Computed values

According to PBEsol on HSE06 geometries, substitutional Na on the Ga site in ZB gallium monoarsenide (charge -1, spin 1/2, about C3v symmetry, nucleus: As with 3 Ga at 2.40 to 2.41 Å and 1 Na at 2.65 Å, 4.55 Å from the atom with the most spin, mean of 3 alike) has a quadrupole coupling constant e²qQ/h of ⁷⁵As of -110 MHz and an atomic spin population (Voronoi partitioning) of 0.021 electrons.